Calculated properties

hexagonal Ti$_4$GeN$_3$ (No. 194), Ge-site In, In doping level: 25% by LDA → density of states within about 0.4 eV of the Fermi level 0.430 states/eV per atom
RhAl3 (P63/mmc), (0001) surface, 15.5 Å film by BLYP (remark: doubtful: it includes the strain energy of another functional's geometry) → surface energy 0.78 J/m²
tetragonal Mo$_3$B$_2$ (No. 127) by PBEsol → density of states within about 0.4 eV of the Fermi level 0.517 states/eV per atom
tetragonal Ta$_4$NiP (No. 124), (101) facet, 5.7 Å thick by PBEsol → calculated band gap 0.00 eV
hexagonal La$_3$MnGaS$_7$ (No. 173) by LDA (remark: not the ground state) → largest spin moment on one atom 4.530 μB
rhombohedral RbScS$_2$ (No. 166), (11$\bar{2}$0) facet, 7.6 Å thick by PBEsol → surface energy 0.51 J/m²
orthorhombic IrCo$_6$Ni$_5$ (No. 71), (001) facet, 15.7 Å thick by r²SCAN → surface energy 2.49 J/m²
InGaNAs (Pmc21), (110) surface, 13.2 Å film by HISS+SOC → electron affinity 4.37 eV